Simulation summary

crystal, space group, system, method, remark, result
TiFeRuSi, F-43m, -, DFT-r2SCAN, -, m*_pol (electron) 0.76 m₀
BaSrIn, I4mm, -, DFT-r2SCAN, -, electric field gradient (EFG) Vzz at indium nuclei -4.85 ×10²¹ V/m²; ηQ(In) 0.00; size of the In NMR quadrupolar coupling CQ 90.5 MHz; highest ν_NQR(In) 15.1 MHz
CaLaB, Cmcm, -, DFT-r2SCAN, -, minimum B–B interatomic distance 1.72 Å; shortest La–B bond length 2.77 Å; minimum Ca–Ca interatomic distance 3.30 Å
As₂SO₆, P2₁2₁2, -, r2SCAN+rVV10, -, root mean square displacement (RMSD) of O along the crystallographic a axis at 298 K 0.162 Å; √⟨u_b²⟩ of O at 298 K 0.134 Å; rms displacement of O along c at 298 K 0.169 Å
baddeleyite (ZrO₂), -, "W in an interstitial position, growth conditions giving the lowest defect formation energy", r2SCAN with HSE06 band edges, further charges may be stable, formation energy E_f of the defect with charge +6 for a Fermi level at the top of the valence band -10.14 eV; formation energy E_f of the defect with charge +5 for a Fermi level at the top of the valence band -8.83 eV; formation energy E_f of the defect with charge +4 for a Fermi level at the top of the valence band -6.78 eV; formation energy E_f of the defect with charge +3 for a Fermi level at the top of the valence band -4.17 eV; formation energy E_f of the defect with charge +2 for a Fermi level at the top of the valence band -1.09 eV; formation energy E_f of the defect with charge +1 for a Fermi level at the top of the valence band 2.56 eV
Pt₃In₂, P6₃/mmc, hole carriers, r2SCAN + SOC, "The undoped crystal's own electrons and holes change the coefficient by 10 μV/K or more up to 10²¹ per cm³ at 300 K, up to 10²¹ at 600 K and up to 10²¹ at 900 K, and the second set's often at heavier doping and lower temperature too. Those values, of which some even have their sign reversed, hang on the overlap, and on giving electrons and holes the same relaxation time", "S (900 K, doping 1e+20 cm⁻³) -5 μV/K"
NiIr2Zn5, I4/mmm, -, DFT-r2SCAN, -, electric field gradient (EFG) Vzz at iridium nuclei 8.36 ×10²¹ V/m²; ηQ(Ir) 0.02
SnPo, R3m, -, r2SCAN+rVV10, -, electric field gradient (EFG) Vzz at tin nuclei -1.54 ×10²¹ V/m²; ηQ(Sn) 0.00
InNbO₄, C2/m, "substitutional Ni on the Nb site, growth conditions giving the lowest defect formation energy", r2SCAN with HSE06 band edges, further charges may be stable, formation energy E_f of the defect with charge -3 for a Fermi level at the top of the valence band 11.96 eV
ordered Mg₀.₈Cd₀.₂Te, P3m1, hole carriers, HSE06 + SOC, -, maximum S²σ/τ at 300 K for abs(S) ≥ 100 μV/K 1.4 ×10¹⁰ W/(m K² s); maximum S²σ/τ at 600 K for abs(S) ≥ 100 μV/K 4.5 ×10¹⁰ W/(m K² s); maximum S²σ/τ at 900 K for abs(S) ≥ 100 μV/K 9.7 ×10¹⁰ W/(m K² s)
Ti2IrZn2, Cmmm, 193Ir Mössbauer spectrum, DFT-r2SCAN, -, electric quadrupole splitting at the iridium nucleus -0.50 mm/s; electric field gradient (EFG) Vzz at iridium nuclei -3.13 ×10²¹ V/m²; ηQ(Ir) 0.42
Co2FeO4, P4122, -, r2SCAN+U, -, shortest Co–O bond length 1.92 Å; shortest Fe–O bond length 2.01 Å
KCl (001)/Bi (0001) interface, -, -, r2SCAN+rVV10, -, interfacial separation 3.48 Å
Mn₂Pd₆B, P4/mmm, -, r2SCAN + SOC, -, orbital moment per Mn atom (M ∥ c) 0.012 μB; orbital magnetic moment of manganese with spins along the a axis 0.012 μB
glassy Si₃₆.₃₆O₄₅.₄₅N₁₈.₁₈, -, "substitutional C on the N site, mean across sites", DFT-r2SCAN, the same calculation in HSE06 failed its lab check in oxides; a learned potential made the glass, trap level Et − Ev (2+/+) -0.73 eV; trap level Et − Ev (+/0) 0.03 eV; trap level Et − Ev (0/-) 1.99 eV; trap level Et − Ev (2+/0) -0.35 eV
In₂Ti₂O₇, C2/m, "Ti vacancy, growth conditions giving the lowest defect formation energy", r2SCAN with HSE06 band edges, further charges may be stable, formation energy E_f of the defect with charge +4 for a Fermi level at the top of the valence band -0.04 eV